Na$_{2}$LiRhH$_{6}$ in P$\bar{3}$m1, #164, Ca$_\text{Na}$ defect, substituted fraction x = 1/6 by HSE (remark: doubtful) → net spin magnetization integrated over the cell 0.250 μ_B, maximum atom-resolved spin moment 0.022 μ_B